DFT (r2SCAN) predicts that Pd6WZn (P4/mmm, #123) has an average DOS within approximately ±0.4 eV of the Fermi level of 0.420 states/eV per atom.
DFT (r2SCAN) predicts that Fe on the Cu site (next to 6 Ag and 6 Cu) in Ag3Al2Cu2 (R3m, #160) (1 in 8) has a unit cell dimension a of 2.836 Å, a length of lattice vector c of 45.91 Å, a mean distance between the dopant and its 12 nearest neighbours of 2.785 Å and a lattice volume change on a per-atom basis of 0.428 %.